Calculated properties

PET-MAD-S 1.6 (machine-learned potential) gives TaV2C2 (space group R-3m) (-0.8% biaxial strain in the (11-20) plane) an E(ε) − E(0) of 2.291 meV per atom and a half-trace of the in-plane stress tensor (compression negative) of -4.344 GPa.

PET-OMat-S (machine-learned potential) predicts that TlCu2InCl6 (space group R-3) (-1.5% uniaxial strain along [11-20]) has an E(ε) − E(0) of 0.192 meV per atom and an axial stress under uniaxial loading (tensile positive) of -0.225 GPa.

PBEsol gives Pb2CdS3 (space group I4/mmm) (+1.5% biaxial strain in the (110) plane) an E(ε) − E(0) of 4.188 meV per atom and a half-trace of the in-plane stress tensor (compression negative) of 1.896 GPa.

MACE-MPA-0 (machine-learned potential) predicts that Sc4Co2NiZn (space group R-3m, no. 166) (ε = +4.5% along [1-100], all other strain components zero) has an E(ε) − E(0) of 15.03 meV per atom and an axial stress under uniaxial loading (tensile positive) of 6.260 GPa.

r²SCAN gives Rh5Cu2 (space group Immm, no. 71) (ε = +2.4% along [001], all other strain components zero) an E(ε) − E(0) of 8.703 meV per atom and an axial stress under uniaxial loading (tensile positive) of 8.478 GPa.

PET-MAD-S 1.6 (machine-learned potential) predicts that Si2CP4 (space group Aea2, no. 41) (+5.4% shear, axes [010] and [100]) has an E(ε) − E(0) of 0.344 meV per atom and a shear component of the stress tensor of 0.181 GPa.

PET-MAD-S 1.6 (machine-learned potential) predicts that NbCo2NiSi5 (space group P3m1) (+0.5% uniaxial strain along [1-100]) has an E(ε) − E(0) of 0.259 meV per atom and an axial stress under uniaxial loading (tensile positive) of 1.191 GPa.

SevenNet-l3i5 (machine-learned potential) gives YSc4GaN6 (space group P2/m, no. 10) (ε = +4.5% along [100], all other strain components zero) an E(ε) − E(0) of 23.36 meV per atom and an axial stress under uniaxial loading (tensile positive) of 13.42 GPa.